DFT results

r²SCAN+rVV10 run on orthorhombic BaInP (Pnma) finished: square root of the per-axis mean-square displacement (MSD) of Ba at 0 K = 0.040 Å, square root of the per-axis mean-square displacement (MSD) of In at 0 K = 0.040 Å, square root of the per-axis mean-square displacement (MSD) of P at 0 K = 0.056 Å
DFT (r2SCAN) run on hexagonal HfPdAs (P-62m) finished: square root of the per-axis mean-square displacement (MSD) of Hf at 0 K = 0.034 Å, square root of the per-axis mean-square displacement (MSD) of Pd at 0 K = 0.040 Å, square root of the per-axis mean-square displacement (MSD) of As at 0 K = 0.039 Å
DFT (r2SCAN) run on cubic La4Pb3 (I-43d) finished: square root of the per-axis mean-square displacement (MSD) of La at 0 K = 0.040 Å, square root of the per-axis mean-square displacement (MSD) of Pb at 0 K = 0.036 Å
DFT (r2SCAN) run on cubic TiMnCoGe (F-43m) finished: square root of the per-axis mean-square displacement (MSD) of Ti at 0 K = 0.038 Å, square root of the per-axis mean-square displacement (MSD) of Mn at 0 K = 0.036 Å, square root of the per-axis mean-square displacement (MSD) of Co at 0 K = 0.037 Å, square root of the per-axis mean-square displacement (MSD) of Ge at 0 K = 0.035 Å
r²SCAN+rVV10 run on monoclinic Li2TeO3 (C2/c) finished: square root of the per-axis mean-square displacement (MSD) of Li at 0 K = 0.081 Å, square root of the per-axis mean-square displacement (MSD) of Te at 0 K = 0.037 Å, square root of the per-axis mean-square displacement (MSD) of O at 0 K = 0.063 Å
DFT (r2SCAN) run on monoclinic La2Ti4O11 (C2/c) finished: square root of the per-axis mean-square displacement (MSD) of La at 0 K = 0.034 Å, square root of the per-axis mean-square displacement (MSD) of Ti at 0 K = 0.040 Å, square root of the per-axis mean-square displacement (MSD) of O at 0 K = 0.057 Å
DFT (r2SCAN) run on tetragonal Ag2BeSnS4 (I-4) finished: square root of the per-axis mean-square displacement (MSD) of Ag at 0 K = 0.054 Å, square root of the per-axis mean-square displacement (MSD) of Be at 0 K = 0.071 Å, square root of the per-axis mean-square displacement (MSD) of Sn at 0 K = 0.039 Å, square root of the per-axis mean-square displacement (MSD) of S at 0 K = 0.053 Å
DFT (r2SCAN) run on tetragonal KSi (I41/acd) finished: square root of the per-axis mean-square displacement (MSD) of K at 0 K = 0.070 Å, square root of the per-axis mean-square displacement (MSD) of Si at 0 K = 0.064 Å
DFT (r2SCAN) run on orthorhombic Ca3Sn2O7 (Cmc21) finished: square root of the per-axis mean-square displacement (MSD) of Ca at 0 K = 0.047 Å, square root of the per-axis mean-square displacement (MSD) of Sn at 0 K = 0.030 Å, square root of the per-axis mean-square displacement (MSD) of O at 0 K = 0.057 Å
r²SCAN+rVV10 run on monoclinic AmI2 (P21/c) finished: square root of the per-axis mean-square displacement (MSD) of Am at 0 K = 0.039 Å, square root of the per-axis mean-square displacement (MSD) of I at 0 K = 0.046 Å
r²SCAN+U run on alpha-NaMnO2 finished: square root of the per-axis mean-square displacement (MSD) of Na at 0 K = 0.059 Å, square root of the per-axis mean-square displacement (MSD) of Mn at 0 K = 0.039 Å, square root of the per-axis mean-square displacement (MSD) of O at 0 K = 0.055 Å
DFT (r2SCAN) run on hexagonal Sc2In (P63/mmc) finished: square root of the per-axis mean-square displacement (MSD) of Sc at 0 K = 0.051 Å, square root of the per-axis mean-square displacement (MSD) of In at 0 K = 0.040 Å
DFT (r2SCAN) run on monoclinic Ba2EuNbO6 (C2/c) finished: square root of the per-axis mean-square displacement (MSD) of Ba at 0 K = 0.039 Å, square root of the per-axis mean-square displacement (MSD) of Eu at 0 K = 0.030 Å, square root of the per-axis mean-square displacement (MSD) of Nb at 0 K = 0.031 Å, square root of the per-axis mean-square displacement (MSD) of O at 0 K = 0.066 Å
DFT (r2SCAN) run on monoclinic SrGaTaO5 (C2/c) finished: square root of the per-axis mean-square displacement (MSD) of Sr at 0 K = 0.043 Å, square root of the per-axis mean-square displacement (MSD) of Ga at 0 K = 0.036 Å, square root of the per-axis mean-square displacement (MSD) of Ta at 0 K = 0.028 Å, square root of the per-axis mean-square displacement (MSD) of O at 0 K = 0.057 Å
DFT (r2SCAN) run on orthorhombic Na2PtS2 (Cmc21) finished: square root of the per-axis mean-square displacement (MSD) of Na at 0 K = 0.073 Å, square root of the per-axis mean-square displacement (MSD) of Pt at 0 K = 0.032 Å, square root of the per-axis mean-square displacement (MSD) of S at 0 K = 0.052 Å
r²SCAN+U run on cubic Rb2NaCrF6 (Fm-3m) finished: square root of the per-axis mean-square displacement (MSD) of Rb at 0 K = 0.048 Å, square root of the per-axis mean-square displacement (MSD) of Na at 0 K = 0.061 Å, square root of the per-axis mean-square displacement (MSD) of Cr at 0 K = 0.040 Å, square root of the per-axis mean-square displacement (MSD) of F at 0 K = 0.067 Å
r²SCAN+rVV10 run on cubic ordered Mg0.75Zn0.25Se (P-43m) finished: square root of the per-axis mean-square displacement (MSD) of Mg at 0 K = 0.060 Å, square root of the per-axis mean-square displacement (MSD) of Zn at 0 K = 0.050 Å, square root of the per-axis mean-square displacement (MSD) of Se at 0 K = 0.045 Å
r²SCAN+U run on tetragonal CeMn(AsO4)2 (I-4m2) finished: square root of the per-axis mean-square displacement (MSD) of Ce at 0 K = 0.031 Å, square root of the per-axis mean-square displacement (MSD) of Mn at 0 K = 0.049 Å, square root of the per-axis mean-square displacement (MSD) of As at 0 K = 0.036 Å, square root of the per-axis mean-square displacement (MSD) of O at 0 K = 0.063 Å
DFT (r2SCAN) run on rhombohedral Ga2Hf5N3 (R-3m) finished: square root of the per-axis mean-square displacement (MSD) of Ga at 0 K = 0.045 Å, square root of the per-axis mean-square displacement (MSD) of Hf at 0 K = 0.027 Å, square root of the per-axis mean-square displacement (MSD) of N at 0 K = 0.050 Å
r²SCAN+rVV10 run on CdSc2Se4 (Fd-3m) finished: square root of the per-axis mean-square displacement (MSD) of Cd at 0 K = 0.044 Å, square root of the per-axis mean-square displacement (MSD) of Sc at 0 K = 0.050 Å, square root of the per-axis mean-square displacement (MSD) of Se at 0 K = 0.043 Å
r²SCAN+U+rVV10 run on hexagonal CsNiI3 (P63/mmc) finished: square root of the per-axis mean-square displacement (MSD) of Cs at 0 K = 0.055 Å, square root of the per-axis mean-square displacement (MSD) of Ni at 0 K = 0.051 Å, square root of the per-axis mean-square displacement (MSD) of I at 0 K = 0.047 Å
r²SCAN+U run on orthorhombic Li3MnO4 (Pmn21) finished: square root of the per-axis mean-square displacement (MSD) of Li at 0 K = 0.082 Å, square root of the per-axis mean-square displacement (MSD) of Mn at 0 K = 0.040 Å, square root of the per-axis mean-square displacement (MSD) of O at 0 K = 0.059 Å
DFT (r2SCAN) run on cubic Y2MnS4 (Fd-3m) finished: square root of the per-axis mean-square displacement (MSD) of Y at 0 K = 0.041 Å, square root of the per-axis mean-square displacement (MSD) of Mn at 0 K = 0.049 Å, square root of the per-axis mean-square displacement (MSD) of S at 0 K = 0.052 Å
r²SCAN+rVV10 run on monoclinic SnSiS3 (P21/c) finished: square root of the per-axis mean-square displacement (MSD) of Sn at 0 K = 0.048 Å, square root of the per-axis mean-square displacement (MSD) of Si at 0 K = 0.050 Å, square root of the per-axis mean-square displacement (MSD) of S at 0 K = 0.056 Å